Calculated properties

r2SCAN+rVV10 run on rhombohedral ordered HgTe0.8Se0.2 (space group R3m, #160) finished: elongation of the Wulff shape = 1.04, flatness of the crystal's equilibrium form = 1, percentage of total facet area from the dominant form in the equilibrium morphology = 51 %, average surface energy γ_avg of the Wulff particle = 0.26 J m⁻², 5 nm particle formation energy = -0.094 eV atom⁻¹, sphericity Ψ of the equilibrium particle shape = 0.90
r2SCAN run on zircon (ZrSiO4) finished: elongation of the Wulff shape = 1.44, flatness of the crystal's equilibrium form = 1, percentage of total facet area from the dominant form in the equilibrium morphology = 54 %, average surface energy γ_avg of the Wulff particle = 1.31 J m⁻², 5 nm particle formation energy = -3.301 eV atom⁻¹, sphericity Ψ of the equilibrium particle shape = 0.89